Computed values

MgBe2Zn2S5 in No. 160 / PBEsol / harmonic mean of the directional hole effective masses: 0.516 mₑ
Li3PS4 in I-42m / PBEsol / cell volume per atom: 19.1 Å³/atom
PuAl3 in Pm-3m, +1.5% biaxial strain in the (001) plane / WC / calculated E_g: 0.00 eV
Ni5GeAs in P4/mmm / r2SCAN / a-axis lattice constant: 3.632 angstrom / c: 6.326 angstrom / crystal density: 8.777 g/cm3 / mean NN distance: 2.377 angstrom